Relaxed structures from a DFT study of the reaction SiH2Cl* → SiHCl* + H* (decomposition of an adsorbed fragment; the group's H moves to a surface Si atom that is three or more bonds from its site, and its Si atom bonds to a surface Si atom that is two bonds from its site) at the two atoms of one dimer (Si-SiH2Cl and Si-Cl) on otherwise clean Si(001)-2×1, strained by +3.0% in its plane

They can include metastable forms and reference structures, such as a clean host or a free molecule. Learned potentials proposed many of the starting structures, and made any amorphous part.

A slab (Cl2H34Si113), relaxed in r2SCAN+rVV10 with the first 64 atoms held:
149
Lattice="15.836 0 0 0 15.836 0 0 0 25" pbc="T T F"
H 1.98 0.826 6
H 5.939 0.826 6
H 9.898 0.826 6
H 13.857 0.826 6
H 1.98 3.134 6
H 5.939 3.134 6
H 9.898 3.134 6
H 13.857 3.134 6
H 1.98 4.785 6
H 5.939 4.785 6
H 9.898 4.785 6
H 13.857 4.785 6
H 1.98 7.093 6
H 5.939 7.093 6
H 9.898 7.093 6
H 13.857 7.093 6
H 1.98 8.744 6
H 5.939 8.744 6
H 9.898 8.744 6
H 13.857 8.744 6
H 1.98 11.052 6
H 5.939 11.052 6
H 9.898 11.052 6
H 13.857 11.052 6
H 1.98 12.703 6
H 5.939 12.703 6
H 9.898 12.703 6
H 13.857 12.703 6
H 1.98 15.011 6
H 5.939 15.011 6
H 9.898 15.011 6
H 13.857 15.011 6
Si 1.98 1.98 6.943
Si 5.939 1.98 6.943
Si 9.898 1.98 6.943
Si 13.857 1.98 6.943
Si 1.98 5.939 6.943
Si 5.939 5.939 6.943
Si 9.898 5.939 6.943
Si 13.857 5.939 6.943
Si 1.98 9.898 6.943
Si 5.939 9.898 6.943
Si 9.898 9.898 6.943
Si 13.857 9.898 6.943
Si 1.98 13.857 6.943
Si 5.939 13.857 6.943
Si 9.898 13.857 6.943
Si 13.857 13.857 6.943
Si 0 1.98 8.273
Si 3.959 1.98 8.273
Si 7.918 1.98 8.273
Si 11.877 1.98 8.273
Si 0 5.939 8.273
Si 3.959 5.939 8.273
Si 7.918 5.939 8.273
Si 11.877 5.939 8.273
Si 0 9.898 8.273
Si 3.959 9.898 8.273
Si 7.918 9.898 8.273
Si 11.877 9.898 8.273
Si 0 13.857 8.273
Si 3.959 13.857 8.273
Si 7.918 13.857 8.273
Si 11.877 13.857 8.273
Si 3.974 0 9.605
Si 7.859 0 9.599
Si 11.889 -0.001 9.604
Si 15.775 0 9.597
Si 4.016 3.958 9.595
Si 7.905 3.96 9.604
Si 11.931 3.962 9.605
Si 15.819 3.959 9.603
Si 3.97 7.918 9.601
Si 7.861 7.918 9.594
Si 11.901 7.918 9.596
Si 15.778 7.919 9.596
Si 4.016 11.88 9.594
Si 7.906 11.878 9.604
Si 11.935 11.877 9.601
Si 15.821 11.878 9.603
Si 1.945 -0.001 10.823
Si 2.011 3.958 10.821
Si 9.924 3.969 10.84
Si 1.946 7.919 10.825
Si 9.875 7.919 10.807
Si 2.013 11.878 10.821
Si 9.929 11.873 10.831
Si 9.863 15.832 10.827
Si 5.961 3.953 11.028
Si 13.881 3.962 11.038
Si 5.912 7.918 11.027
Si 13.837 7.92 11.033
Si 5.96 11.885 11.025
Si 13.884 11.876 11.037
Si 5.914 15.834 11.039
Si 13.83 15.834 11.035
Si 1.98 1.979 12.106
Si 9.896 1.977 12.114
Si 1.979 5.937 12.107
Si 9.918 5.957 12.106
Si 1.98 9.9 12.108
Si 9.93 9.888 12.091
Si 1.981 13.856 12.108
Si 9.901 13.855 12.121
Si 5.939 1.978 12.426
Si 13.862 1.977 12.42
Si 5.922 5.933 12.405
Si 13.856 5.943 12.422
Si 5.924 9.906 12.4
Si 13.854 9.897 12.422
Si 5.942 13.854 12.428
Si 13.859 13.856 12.424
Si 0.131 1.878 13.626
Si 8.046 1.869 13.632
Si 3.83 2.077 13.624
Si 11.755 2.06 13.62
Si 3.827 5.836 13.624
Si 11.744 5.906 13.617
Si 0.128 6.037 13.624
Si 8.032 5.982 13.589
Si 0.127 9.802 13.622
Si 8.043 9.864 13.561
Si 3.831 10.001 13.625
Si 11.742 9.954 13.613
Si 11.757 13.746 13.636
Si 3.832 13.759 13.627
Si 8.049 13.946 13.641
Si 0.131 13.956 13.627
Si 2.946 -0.001 14.334
Si 8.945 3.938 14.331
Si 1.008 3.958 14.335
Si 2.955 7.919 14.33
Si 1.009 11.878 14.339
Si 10.874 15.819 14.343
Si 8.967 11.884 14.352
Si 11.154 7.933 14.744
Si 8.729 7.932 14.764
Si 11.162 3.979 14.908
Si 0.723 -0.001 14.992
Si 3.235 3.956 14.984
Si 0.733 7.919 14.972
Si 11.193 11.849 14.982
Si 3.237 11.879 14.983
Si 8.647 15.829 14.988
Cl 11.811 7.935 16.719
H 6.391 7.825 16.9
Si 7.849 8.106 16.921
Cl 8.095 10.064 17.541
H 8.513 7.222 17.906

A slab (Cl2H34Si113), relaxed in r2SCAN+rVV10 with the first 64 atoms held:
149
Lattice="15.836 0 0 0 15.836 0 0 0 25" pbc="T T F"
H 1.98 0.826 6
H 5.939 0.826 6
H 9.898 0.826 6
H 13.857 0.826 6
H 1.98 3.134 6
H 5.939 3.134 6
H 9.898 3.134 6
H 13.857 3.134 6
H 1.98 4.785 6
H 5.939 4.785 6
H 9.898 4.785 6
H 13.857 4.785 6
H 1.98 7.093 6
H 5.939 7.093 6
H 9.898 7.093 6
H 13.857 7.093 6
H 1.98 8.744 6
H 5.939 8.744 6
H 9.898 8.744 6
H 13.857 8.744 6
H 1.98 11.052 6
H 5.939 11.052 6
H 9.898 11.052 6
H 13.857 11.052 6
H 1.98 12.703 6
H 5.939 12.703 6
H 9.898 12.703 6
H 13.857 12.703 6
H 1.98 15.011 6
H 5.939 15.011 6
H 9.898 15.011 6
H 13.857 15.011 6
Si 1.98 1.98 6.943
Si 5.939 1.98 6.943
Si 9.898 1.98 6.943
Si 13.857 1.98 6.943
Si 1.98 5.939 6.943
Si 5.939 5.939 6.943
Si 9.898 5.939 6.943
Si 13.857 5.939 6.943
Si 1.98 9.898 6.943
Si 5.939 9.898 6.943
Si 9.898 9.898 6.943
Si 13.857 9.898 6.943
Si 1.98 13.857 6.943
Si 5.939 13.857 6.943
Si 9.898 13.857 6.943
Si 13.857 13.857 6.943
Si 0 1.98 8.273
Si 3.959 1.98 8.273
Si 7.918 1.98 8.273
Si 11.877 1.98 8.273
Si 0 5.939 8.273
Si 3.959 5.939 8.273
Si 7.918 5.939 8.273
Si 11.877 5.939 8.273
Si 0 9.898 8.273
Si 3.959 9.898 8.273
Si 7.918 9.898 8.273
Si 11.877 9.898 8.273
Si 0 13.857 8.273
Si 3.959 13.857 8.273
Si 7.918 13.857 8.273
Si 11.877 13.857 8.273
Si 3.973 0 9.604
Si 7.859 0.001 9.599
Si 11.891 0 9.603
Si 15.777 0 9.597
Si 4.016 3.958 9.594
Si 7.905 3.96 9.605
Si 11.933 3.962 9.603
Si 15.821 3.959 9.602
Si 3.969 7.919 9.602
Si 7.86 7.919 9.595
Si 11.9 7.918 9.597
Si 15.778 7.919 9.595
Si 4.016 11.879 9.595
Si 7.905 11.877 9.605
Si 11.933 11.875 9.603
Si 15.821 11.878 9.602
Si 1.946 0 10.824
Si 9.865 0 10.824
Si 2.012 3.959 10.821
Si 9.926 3.968 10.836
Si 1.944 7.919 10.825
Si 9.873 7.919 10.809
Si 2.012 11.878 10.821
Si 9.927 11.87 10.836
Si 5.913 0 11.038
Si 13.831 0 11.035
Si 5.96 3.955 11.028
Si 13.884 3.962 11.037
Si 5.911 7.918 11.028
Si 13.838 7.918 11.033
Si 5.96 11.882 11.028
Si 13.884 11.875 11.037
Si 1.982 1.981 12.106
Si 9.898 1.979 12.114
Si 1.978 5.937 12.108
Si 9.92 5.953 12.103
Si 1.978 9.901 12.107
Si 9.922 9.885 12.101
Si 1.982 13.856 12.107
Si 9.898 13.858 12.114
Si 5.937 1.981 12.426
Si 13.863 1.979 12.421
Si 5.92 5.935 12.406
Si 13.862 5.942 12.421
Si 5.92 9.902 12.407
Si 13.862 9.895 12.422
Si 5.937 13.856 12.425
Si 13.863 13.857 12.421
Si 0.134 1.882 13.625
Si 8.046 1.877 13.63
Si 3.829 2.082 13.626
Si 11.758 2.071 13.624
Si 3.825 5.84 13.625
Si 11.748 5.897 13.611
Si 0.131 6.043 13.628
Si 8.033 5.981 13.582
Si 0.131 9.795 13.628
Si 8.034 9.856 13.58
Si 11.748 9.94 13.61
Si 3.825 9.996 13.624
Si 3.83 13.755 13.628
Si 11.758 13.765 13.625
Si 0.133 13.954 13.626
Si 8.046 13.96 13.631
Si 2.95 0 14.331
Si 10.87 0 14.341
Si 8.951 3.943 14.33
Si 1.011 3.964 14.334
Si 2.948 7.918 14.334
Si 1.01 11.873 14.337
Si 8.95 11.893 14.33
Si 11.161 7.918 14.741
Si 8.743 7.919 14.765
Si 11.168 3.984 14.924
Si 11.168 11.853 14.924
Si 0.728 0 14.983
Si 8.645 0 14.985
Si 3.237 3.962 14.989
Si 0.725 7.919 14.999
Si 3.237 11.874 14.988
Cl 11.805 7.918 16.724
Cl 5.794 8.076 16.68
Si 7.857 7.952 16.919
H 8.139 6.714 17.683
H 8.281 9.143 17.692

A slab (Cl2H34Si113), relaxed in r2SCAN+rVV10 with the first 64 atoms held:
149
Lattice="15.836 0 0 0 15.836 0 0 0 25" pbc="T T F"
H 1.98 0.826 6
H 5.939 0.826 6
H 9.898 0.826 6
H 13.857 0.826 6
H 1.98 3.134 6
H 5.939 3.134 6
H 9.898 3.134 6
H 13.857 3.134 6
H 1.98 4.785 6
H 5.939 4.785 6
H 9.898 4.785 6
H 13.857 4.785 6
H 1.98 7.093 6
H 5.939 7.093 6
H 9.898 7.093 6
H 13.857 7.093 6
H 1.98 8.744 6
H 5.939 8.744 6
H 9.898 8.744 6
H 13.857 8.744 6
H 1.98 11.052 6
H 5.939 11.052 6
H 9.898 11.052 6
H 13.857 11.052 6
H 1.98 12.703 6
H 5.939 12.703 6
H 9.898 12.703 6
H 13.857 12.703 6
H 1.98 15.011 6
H 5.939 15.011 6
H 9.898 15.011 6
H 13.857 15.011 6
Si 1.98 1.98 6.943
Si 5.939 1.98 6.943
Si 9.898 1.98 6.943
Si 13.857 1.98 6.943
Si 1.98 5.939 6.943
Si 5.939 5.939 6.943
Si 9.898 5.939 6.943
Si 13.857 5.939 6.943
Si 1.98 9.898 6.943
Si 5.939 9.898 6.943
Si 9.898 9.898 6.943
Si 13.857 9.898 6.943
Si 1.98 13.857 6.943
Si 5.939 13.857 6.943
Si 9.898 13.857 6.943
Si 13.857 13.857 6.943
Si 0 1.98 8.273
Si 3.959 1.98 8.273
Si 7.918 1.98 8.273
Si 11.877 1.98 8.273
Si 0 5.939 8.273
Si 3.959 5.939 8.273
Si 7.918 5.939 8.273
Si 11.877 5.939 8.273
Si 0 9.898 8.273
Si 3.959 9.898 8.273
Si 7.918 9.898 8.273
Si 11.877 9.898 8.273
Si 0 13.857 8.273
Si 3.959 13.857 8.273
Si 7.918 13.857 8.273
Si 11.877 13.857 8.273
Si 3.988 0 9.61
Si 7.887 0.001 9.611
Si 11.918 0.001 9.589
Si 15.793 0.001 9.59
Si 4.004 3.959 9.588
Si 7.884 3.962 9.596
Si 11.911 3.958 9.612
Si 15.81 3.958 9.608
Si 3.985 7.919 9.608
Si 7.873 7.919 9.603
Si 11.912 7.919 9.587
Si 15.793 7.918 9.587
Si 4.004 11.877 9.59
Si 7.885 11.875 9.598
Si 11.908 11.877 9.614
Si 15.809 11.879 9.609
Si 1.957 0 10.823
Si 9.918 0.003 10.823
Si 2.004 3.96 10.822
Si 9.888 3.964 10.837
Si 1.955 7.919 10.822
Si 9.902 7.92 10.808
Si 2.003 11.877 10.823
Si 9.886 11.869 10.846
Si 13.854 0.001 11.018
Si 5.94 3.961 11.017
Si 13.863 3.954 11.047
Si 5.927 7.919 11.049
Si 13.853 7.918 11.008
Si 5.941 11.875 11.019
Si 13.862 11.883 11.047
Si 5.935 0.001 11.051
Si 1.979 1.98 12.106
Si 9.899 1.978 12.117
Si 1.979 5.939 12.107
Si 9.878 5.953 12.094
Si 1.978 9.897 12.108
Si 9.873 9.88 12.111
Si 1.978 13.857 12.108
Si 9.903 13.863 12.115
Si 5.932 1.998 12.418
Si 13.858 1.961 12.425
Si 5.936 5.923 12.416
Si 13.872 5.954 12.404
Si 5.934 9.913 12.422
Si 13.87 9.881 12.405
Si 5.931 13.84 12.418
Si 13.857 13.878 12.423
Si 0.13 1.874 13.624
Si 11.752 1.869 13.634
Si 3.828 2.085 13.624
Si 8.035 2.078 13.623
Si 3.831 5.838 13.622
Si 8.052 5.897 13.593
Si 0.131 6.044 13.626
Si 11.756 5.981 13.581
Si 0.129 9.791 13.626
Si 8.042 9.931 13.618
Si 11.759 9.85 13.588
Si 3.828 9.999 13.625
Si 3.828 13.754 13.626
Si 8.037 13.772 13.617
Si 0.127 13.964 13.624
Si 11.753 13.972 13.631
Si 2.957 0.001 14.331
Si 8.916 0.007 14.34
Si 10.849 3.937 14.316
Si 0.999 3.959 14.33
Si 2.953 7.918 14.333
Si 0.992 11.878 14.33
Si 10.864 11.9 14.318
Si 8.616 7.909 14.749
Si 11.031 7.914 14.774
Si 8.634 3.987 14.92
Si 8.652 11.859 14.888
Si 0.734 0 14.986
Si 11.141 0.003 14.99
Si 3.222 3.963 14.98
Si 0.728 7.918 14.992
Si 3.214 11.876 14.976
Cl 11.737 7.904 16.729
H 6.371 7.381 16.885
Si 7.818 7.719 16.937
H 8.541 6.665 17.686
Cl 8.012 9.496 17.961

A slab (Cl2H34Si113), relaxed in r2SCAN+rVV10 with the first 64 atoms held:
149
Lattice="15.836 0 0 0 15.836 0 0 0 25" pbc="T T F"
H 1.98 0.826 6
H 5.939 0.826 6
H 9.898 0.826 6
H 13.857 0.826 6
H 1.98 3.134 6
H 5.939 3.134 6
H 9.898 3.134 6
H 13.857 3.134 6
H 1.98 4.785 6
H 5.939 4.785 6
H 9.898 4.785 6
H 13.857 4.785 6
H 1.98 7.093 6
H 5.939 7.093 6
H 9.898 7.093 6
H 13.857 7.093 6
H 1.98 8.744 6
H 5.939 8.744 6
H 9.898 8.744 6
H 13.857 8.744 6
H 1.98 11.052 6
H 5.939 11.052 6
H 9.898 11.052 6
H 13.857 11.052 6
H 1.98 12.703 6
H 5.939 12.703 6
H 9.898 12.703 6
H 13.857 12.703 6
H 1.98 15.011 6
H 5.939 15.011 6
H 9.898 15.011 6
H 13.857 15.011 6
Si 1.98 1.98 6.943
Si 5.939 1.98 6.943
Si 9.898 1.98 6.943
Si 13.857 1.98 6.943
Si 1.98 5.939 6.943
Si 5.939 5.939 6.943
Si 9.898 5.939 6.943
Si 13.857 5.939 6.943
Si 1.98 9.898 6.943
Si 5.939 9.898 6.943
Si 9.898 9.898 6.943
Si 13.857 9.898 6.943
Si 1.98 13.857 6.943
Si 5.939 13.857 6.943
Si 9.898 13.857 6.943
Si 13.857 13.857 6.943
Si 0 1.98 8.273
Si 3.959 1.98 8.273
Si 7.918 1.98 8.273
Si 11.877 1.98 8.273
Si 0 5.939 8.273
Si 3.959 5.939 8.273
Si 7.918 5.939 8.273
Si 11.877 5.939 8.273
Si 0 9.898 8.273
Si 3.959 9.898 8.273
Si 7.918 9.898 8.273
Si 11.877 9.898 8.273
Si 0 13.857 8.273
Si 3.959 13.857 8.273
Si 7.918 13.857 8.273
Si 11.877 13.857 8.273
Si 3.989 0 9.609
Si 7.886 0.001 9.612
Si 11.917 0 9.59
Si 15.793 0 9.59
Si 4.004 3.959 9.589
Si 7.884 3.962 9.596
Si 11.91 3.959 9.613
Si 15.81 3.958 9.609
Si 3.985 7.918 9.608
Si 7.874 7.919 9.603
Si 11.914 7.918 9.587
Si 15.794 7.918 9.587
Si 4.003 11.878 9.589
Si 7.884 11.875 9.597
Si 11.911 11.878 9.612
Si 15.809 11.879 9.609
Si 1.958 0.001 10.822
Si 9.917 0.001 10.826
Si 2.003 3.961 10.824
Si 9.887 3.966 10.84
Si 1.955 7.919 10.821
Si 9.903 7.919 10.808
Si 2.002 11.877 10.823
Si 9.888 11.872 10.839
Si 13.854 0 11.019
Si 5.94 3.962 11.018
Si 13.862 3.955 11.047
Si 5.928 7.919 11.048
Si 13.854 7.919 11.009
Si 5.94 11.874 11.018
Si 13.862 11.882 11.047
Si 5.936 0 11.051
Si 1.979 1.98 12.107
Si 9.898 1.977 12.118
Si 1.98 5.94 12.108
Si 9.874 5.954 12.103
Si 1.979 9.898 12.106
Si 9.876 9.884 12.102
Si 1.979 13.857 12.108
Si 9.899 13.86 12.117
Si 5.932 1.997 12.418
Si 13.856 1.962 12.425
Si 5.934 5.925 12.418
Si 13.874 5.954 12.406
Si 5.934 9.912 12.419
Si 13.874 9.883 12.407
Si 5.933 13.839 12.418
Si 13.856 13.875 12.425
Si 0.128 1.88 13.622
Si 11.75 1.868 13.635
Si 3.829 2.086 13.624
Si 8.034 2.072 13.623
Si 3.83 5.842 13.621
Si 8.044 5.898 13.604
Si 0.133 6.047 13.628
Si 11.759 5.981 13.585
Si 0.133 9.79 13.627
Si 8.046 9.938 13.601
Si 11.759 9.855 13.586
Si 3.83 9.993 13.62
Si 3.83 13.751 13.625
Si 8.035 13.762 13.623
Si 0.127 13.957 13.623
Si 11.75 13.968 13.634
Si 2.967 0 14.334
Si 8.914 -0.001 14.341
Si 10.852 3.937 14.322
Si 1 3.964 14.331
Si 2.957 7.918 14.338
Si 0.999 11.873 14.331
Si 10.85 11.899 14.322
Si 8.62 7.919 14.733
Si 11.029 7.917 14.768
Si 8.635 3.984 14.913
Si 8.634 11.85 14.916
Si 0.742 0 14.964
Si 11.139 0 14.992
Si 3.224 3.966 14.977
Si 0.728 7.919 14.999
Si 3.223 11.87 14.974
Cl 11.703 7.915 16.741
Cl 5.735 8.263 16.69
Si 7.788 7.985 16.911
H 7.982 6.721 17.658
H 8.301 9.13 17.696

A slab (Cl2H34Si113), relaxed in r2SCAN+rVV10 with the first 64 atoms held:
149
Lattice="15.836 0 0 0 15.836 0 0 0 25" pbc="T T F"
H 1.98 0.826 6
H 5.939 0.826 6
H 9.898 0.826 6
H 13.857 0.826 6
H 1.98 3.134 6
H 5.939 3.134 6
H 9.898 3.134 6
H 13.857 3.134 6
H 1.98 4.785 6
H 5.939 4.785 6
H 9.898 4.785 6
H 13.857 4.785 6
H 1.98 7.093 6
H 5.939 7.093 6
H 9.898 7.093 6
H 13.857 7.093 6
H 1.98 8.744 6
H 5.939 8.744 6
H 9.898 8.744 6
H 13.857 8.744 6
H 1.98 11.052 6
H 5.939 11.052 6
H 9.898 11.052 6
H 13.857 11.052 6
H 1.98 12.703 6
H 5.939 12.703 6
H 9.898 12.703 6
H 13.857 12.703 6
H 1.98 15.011 6
H 5.939 15.011 6
H 9.898 15.011 6
H 13.857 15.011 6
Si 1.98 1.98 6.943
Si 5.939 1.98 6.943
Si 9.898 1.98 6.943
Si 13.857 1.98 6.943
Si 1.98 5.939 6.943
Si 5.939 5.939 6.943
Si 9.898 5.939 6.943
Si 13.857 5.939 6.943
Si 1.98 9.898 6.943
Si 5.939 9.898 6.943
Si 9.898 9.898 6.943
Si 13.857 9.898 6.943
Si 1.98 13.857 6.943
Si 5.939 13.857 6.943
Si 9.898 13.857 6.943
Si 13.857 13.857 6.943
Si 0 1.98 8.273
Si 3.959 1.98 8.273
Si 7.918 1.98 8.273
Si 11.877 1.98 8.273
Si 0 5.939 8.273
Si 3.959 5.939 8.273
Si 7.918 5.939 8.273
Si 11.877 5.939 8.273
Si 0 9.898 8.273
Si 3.959 9.898 8.273
Si 7.918 9.898 8.273
Si 11.877 9.898 8.273
Si 0 13.857 8.273
Si 3.959 13.857 8.273
Si 7.918 13.857 8.273
Si 11.877 13.857 8.273
Si 3.988 0 9.61
Si 7.886 0 9.611
Si 11.918 0 9.59
Si 15.793 0 9.59
Si 4.004 3.96 9.59
Si 7.886 3.962 9.598
Si 11.908 3.96 9.615
Si 15.809 3.958 9.609
Si 3.985 7.918 9.608
Si 7.873 7.919 9.603
Si 11.912 7.918 9.587
Si 15.793 7.919 9.587
Si 4.003 11.878 9.588
Si 7.884 11.875 9.596
Si 11.911 11.879 9.612
Si 15.81 11.879 9.608
Si 1.957 0.001 10.824
Si 2.003 3.96 10.823
Si 9.886 3.968 10.847
Si 1.955 7.919 10.823
Si 9.901 7.918 10.809
Si 2.004 11.877 10.822
Si 9.888 11.873 10.837
Si 9.918 15.833 10.823
Si 5.934 -0.001 11.05
Si 13.855 0 11.018
Si 5.941 3.962 11.019
Si 13.862 3.955 11.047
Si 5.927 7.919 11.048
Si 13.853 7.919 11.008
Si 5.94 11.876 11.016
Si 13.863 11.883 11.046
Si 1.978 1.98 12.108
Si 9.904 1.974 12.115
Si 1.978 5.939 12.108
Si 9.873 5.958 12.112
Si 1.979 9.898 12.107
Si 9.878 9.885 12.095
Si 1.978 13.856 12.107
Si 9.899 13.859 12.116
Si 5.93 1.996 12.417
Si 13.858 1.96 12.424
Si 5.933 5.924 12.421
Si 13.871 5.956 12.406
Si 5.935 9.914 12.416
Si 13.872 9.884 12.404
Si 5.932 13.839 12.418
Si 13.858 13.875 12.425
Si 0.129 1.875 13.624
Si 11.754 1.863 13.632
Si 3.828 2.085 13.626
Si 8.036 2.062 13.614
Si 3.828 5.837 13.624
Si 8.041 5.907 13.616
Si 0.13 6.045 13.626
Si 11.758 5.987 13.589
Si 0.131 9.793 13.625
Si 8.05 9.939 13.594
Si 11.756 9.856 13.58
Si 3.831 10 13.622
Si 3.829 13.753 13.623
Si 8.034 13.758 13.622
Si 0.129 13.963 13.625
Si 11.751 13.966 13.635
Si 2.957 0 14.329
Si 10.866 3.936 14.318
Si 0.996 3.959 14.33
Si 2.953 7.919 14.331
Si 0.998 11.878 14.331
Si 10.847 11.9 14.316
Si 8.915 15.829 14.341
Si 8.616 7.928 14.749
Si 11.031 7.924 14.774
Si 8.654 3.977 14.88
Si 8.63 11.849 14.919
Si 0.735 0.001 14.985
Si 3.219 3.962 14.981
Si 0.73 7.919 14.99
Si 3.223 11.876 14.98
Si 11.142 15.834 14.991
Cl 11.737 7.937 16.729
Si 7.82 8.107 16.939
H 6.366 8.412 16.892
H 8.522 9.18 17.681
Cl 8.061 6.338 17.966

A slab (Cl2H34Si113), relaxed in r2SCAN+rVV10 with the first 64 atoms held:
149
Lattice="15.836 0 0 0 15.836 0 0 0 25" pbc="T T F"
H 1.98 0.826 6
H 5.939 0.826 6
H 9.898 0.826 6
H 13.857 0.826 6
H 1.98 3.134 6
H 5.939 3.134 6
H 9.898 3.134 6
H 13.857 3.134 6
H 1.98 4.785 6
H 5.939 4.785 6
H 9.898 4.785 6
H 13.857 4.785 6
H 1.98 7.093 6
H 5.939 7.093 6
H 9.898 7.093 6
H 13.857 7.093 6
H 1.98 8.744 6
H 5.939 8.744 6
H 9.898 8.744 6
H 13.857 8.744 6
H 1.98 11.052 6
H 5.939 11.052 6
H 9.898 11.052 6
H 13.857 11.052 6
H 1.98 12.703 6
H 5.939 12.703 6
H 9.898 12.703 6
H 13.857 12.703 6
H 1.98 15.011 6
H 5.939 15.011 6
H 9.898 15.011 6
H 13.857 15.011 6
Si 1.98 1.98 6.943
Si 5.939 1.98 6.943
Si 9.898 1.98 6.943
Si 13.857 1.98 6.943
Si 1.98 5.939 6.943
Si 5.939 5.939 6.943
Si 9.898 5.939 6.943
Si 13.857 5.939 6.943
Si 1.98 9.898 6.943
Si 5.939 9.898 6.943
Si 9.898 9.898 6.943
Si 13.857 9.898 6.943
Si 1.98 13.857 6.943
Si 5.939 13.857 6.943
Si 9.898 13.857 6.943
Si 13.857 13.857 6.943
Si 0 1.98 8.273
Si 3.959 1.98 8.273
Si 7.918 1.98 8.273
Si 11.877 1.98 8.273
Si 0 5.939 8.273
Si 3.959 5.939 8.273
Si 7.918 5.939 8.273
Si 11.877 5.939 8.273
Si 0 9.898 8.273
Si 3.959 9.898 8.273
Si 7.918 9.898 8.273
Si 11.877 9.898 8.273
Si 0 13.857 8.273
Si 3.959 13.857 8.273
Si 7.918 13.857 8.273
Si 11.877 13.857 8.273
Si 15.774 0 9.597
Si 4.019 3.963 9.604
Si 7.903 3.965 9.614
Si 11.907 3.97 9.625
Si 15.813 3.961 9.608
Si 3.97 7.912 9.593
Si 7.867 7.916 9.591
Si 11.918 7.905 9.58
Si 15.79 7.914 9.588
Si 4.007 11.886 9.584
Si 7.896 11.882 9.59
Si 11.948 11.889 9.582
Si 15.828 11.881 9.597
Si 3.981 15.832 9.613
Si 7.868 15.83 9.616
Si 11.872 15.827 9.621
Si 1.945 0.004 10.821
Si 2.008 3.96 10.824
Si 1.952 7.917 10.822
Si 9.898 7.895 10.777
Si 2.012 11.882 10.822
Si 9.934 11.898 10.78
Si 9.898 3.993 10.887
Si 9.856 15.8 10.887
Si 13.825 -0.001 11.033
Si 13.869 3.965 11.047
Si 5.908 7.907 11.012
Si 13.852 7.908 11.013
Si 5.944 11.896 11.003
Si 13.891 11.882 11.02
Si 5.967 3.967 11.051
Si 5.924 15.823 11.062
Si 9.984 9.894 11.949
Si 1.974 1.981 12.107
Si 9.878 1.978 12.142
Si 1.976 5.94 12.11
Si 1.993 9.9 12.102
Si 1.972 13.861 12.107
Si 9.875 5.995 12.177
Si 9.853 13.799 12.177
Si 5.914 9.907 12.332
Si 5.929 1.981 12.433
Si 13.853 1.977 12.426
Si 5.931 5.956 12.446
Si 13.852 5.951 12.432
Si 13.897 9.889 12.374
Si 13.859 13.854 12.415
Si 5.942 13.83 12.46
Si 8.099 9.906 13.291
Si 11.781 9.895 13.498
Si 0.125 1.883 13.628
Si 8.027 1.898 13.647
Si 3.82 2.079 13.631
Si 11.745 2.055 13.634
Si 3.822 5.84 13.631
Si 11.737 5.94 13.644
Si 0.127 6.043 13.629
Si 0.14 9.796 13.607
Si 3.847 9.998 13.612
Si 3.82 13.756 13.627
Si 11.756 13.768 13.628
Si 0.123 13.962 13.627
Si 8.007 6.08 13.729
Si 8.031 13.789 13.742
Si 2.942 0 14.34
Si 1.004 3.962 14.338
Si 2.959 7.925 14.33
Si 1 11.879 14.317
Si 8.9 3.985 14.376
Si 10.86 15.817 14.358
Si 11.129 7.982 14.722
Si 8.719 8.166 14.769
Si 8.688 11.654 14.775
Si 11.096 11.774 14.762
Si 11.122 3.991 14.867
Si 8.646 15.795 14.887
Si 0.716 0.003 14.991
Si 3.229 3.96 14.993
Si 0.735 7.926 14.976
Si 3.217 11.871 14.962
H 11.624 11.735 16.156
Si 8.122 9.894 16.348
Cl 6.051 9.855 16.548
Cl 11.838 8.096 16.681
H 8.654 9.897 17.739
